Computed values

r2SCAN+rVV10 run on Mg4Nb2O9(0001) (P-3c1) with a Ga2O3(0001) (R-3c) overlayer finished: work of separation per unit area = 2.46 J m⁻², minimum interfacial distance = 2.10 angstrom, interfacial dipole = 2.16 eV
r2SCAN+rVV10 run on Pm-3m Pd3Sn(111) on P63/mmc Zr(0001) finished: work of separation per unit area = 3.82 J m⁻², minimum interfacial distance = 2.62 angstrom, work function of Pd3Sn minus that of Zr = 0.373 eV
r2SCAN+rVV10 run on CoPt(001) (P4/mmm) with a Hf5Te4(110) (I4/m) overlayer finished: work of separation per unit area = 2.36 J m⁻², minimum interfacial distance = 2.57 angstrom, work function of Hf5Te4 minus that of CoPt = -1.71 eV
r2SCAN+rVV10 run on BiScO3(010) (Cc) with a ScAlN2(010) (Pmc2_1) [wurtzite (10-10)] overlayer finished: work of separation per unit area = 1.80 J m⁻², minimum interfacial distance = 2.00 angstrom